Computed values

Bi$_2$GaSbS$_6$, two-dimensional crystal; GGA-PBE (remark: doubtful: it includes the strain energy of another functional's geometry); energy of mixing from BiSbS3 and BiGaS3 as such sheets 20.19 meV/atom